Formula  Symmetry  Case  Method  Result
CrMnV4  #123  -  r²SCAN  lattice parameter a 2.890 Å; lattice parameter c 8.851 Å; crystal density 6.980 g cm⁻³; average nearest-neighbor distance 2.485 Å
Hf2SSe5Sn  #156  +1.6% [11-20] uniaxial strain  r2SCAN+D3(BJ)  min. optical phonon freq. at Γ (imag. as negative) 17.15 cm^-1